Within PET-MAD-S 1.6+D3(BJ) (machine-learned potential), trigonal In2Ga2S3Se (P3m1) (remark: without LO-TO splitting) is found to have a highest phonon wavenumber at q = 0 (without LO–TO splitting) of 332 1/cm. tetragonal LuCr2Si2 (I4/mmm) was studied in DFT (PBEsol) (remark: without LO-TO splitting), where its highest phonon wavenumber at q = 0 (without LO–TO splitting) equals 450 1/cm. Within PET-OMat-S (machine-learned potential), cubic Sr2TiGeO6 (Fm-3m) (remark: without LO-TO splitting) is found to have a highest phonon wavenumber at q = 0 (without LO–TO splitting) of 778 1/cm. tetragonal Fe8Al (I4/mmm) was studied in PET-OMat-S (machine-learned potential) (remark: without LO-TO splitting), where its highest phonon wavenumber at q = 0 (without LO–TO splitting) equals 330 1/cm. BaCa3Ge8 (R32) (-3% uniaxial strain along [0001]) was studied in PET-MAD-S 1.6 (machine-learned potential) (remark: without LO-TO splitting), where its highest phonon wavenumber at q = 0 (without LO–TO splitting) equals 241 1/cm. Within DFT (r2SCAN), hexagonal Y2In (P63/mmc) (-1.2% uniaxial deformation along [1-100]) (remark: without LO-TO splitting) is found to have a highest phonon wavenumber at q = 0 (without LO–TO splitting) of 171 1/cm. Within SOGGA, monoclinic Cu2CdSnS2Se2 (C2) (+1.5% biaxial strain parallel to (001)) (remark: without LO-TO splitting) is found to have a highest phonon wavenumber at q = 0 (without LO–TO splitting) of 315 1/cm. Within PET-OMat-S (machine-learned potential), monoclinic TaSi3Ge4 (Pm) (remark: without LO-TO splitting) is found to have a highest phonon wavenumber at q = 0 (without LO–TO splitting) of 426 1/cm.